At the GGA-PBE level, an isolated sheet of Hf1 S4 Ti1 in No. 15 (2 layers) shows an ionization potential of 6.24 eV. At the GGA-PBE level, a neutral Ni vacancy in B20 NiSi in P213 (32-atom cell) shows a mean outward shift of the defect site's first shell of neighbours of -0.080 Å and a largest shift of a host atom of 0.148 Å. At the SevenNet-l3i5 (machine-learned potential) level, Sn2SiGeO8 in Immm shows a volume of 10.6 Å³ per atom. According to GGA-PBEsol, a (001)-oriented film of Cd1 O1 (about 7 Å thick) has a lattice constant a of 3.325 Å and a height between the outermost atoms of 4.676 Å. According to PET-MAD-S 1.6+D3(BJ) (machine-learned potential), Ga1 In1 P1 Sb1 in No. 26 has a volume of 26.6 Å³ per atom. At the LDA level, the C1 Hf2 N1 (010) surface in No. 59 (6.8 Å film) shows a work function of 3.02 eV. According to PBE0@PBE, BaCaF4 in R-3m has a calculated smallest direct gap of 9.610 eV. According to GGA-PBEsol, the Al2 Ni1 Ru1 (110) surface in No. 123 (12.6 Å film) has a mean distance to the nearest neighbour of 2.493 Å, a distance between the film's outermost nuclei of 10.54 Å and a shortest distance between two atoms of 2.416 Å. According to GGA-PBEsol, Li4Cd2SnGeS8 in Pm has a mean electron mass of 0.26 electron masses. At the GGA-PBEsol level, the point defect Cd_Sn (site 1 of 2) in Ag5 Sn2 Zr1 in No. 25 (1 in 8) shows a density of states within about 0.4 eV of the Fermi level of 0.434 states/eV per atom. At the LDA level, the α-Al (001) surface (4.0 Å film) shows a work function of 4.48 eV. In experiments on it, the work function is 4.41 eV (fcc, (001) face). At the GGA-PBEsol level, Ni3 Sb2 Sn2 in No. 12 shows a density of states within about 0.2 eV of the Fermi level of 0.423 states/eV per atom. At the PET-MAD-S 1.6 (machine-learned potential) level, the C1 Ge3 (112̄0) surface in No. 156 (5.4 Å film) shows a surface energy of 0.71 J/m². According to LAK, the B1 KH (110) surface (4.0 Å film) (remark: doubtful: it includes the strain energy of another functional's geometry) has a surface energy of 0.34 J/m². According to HSE06@PBE, the Al1 As6 Ga3 In2 (101̄0) surface in No. 157 (6.1 Å film) has a calculated smallest direct gap of 1.864 eV. According to RPBE, the Al3 As2 P1 (100) surface in No. 119 (9.9 Å film) has an electron affinity of 4.37 eV.